r2SCAN run on Al3Sc (L12, Cu3Au structure type), Σ5 (310)[001] symmetric tilt GB, Zn on Sc site, substitutional at the most open Sc site, one solute per 1.06 nm² (remark: not checked against measurements; the solute relaxes over 1 Å off that site) finished: impurity segregation energy with respect to a substitutional lattice site in bulk Al3Sc (negative if bound) = -0.59 eV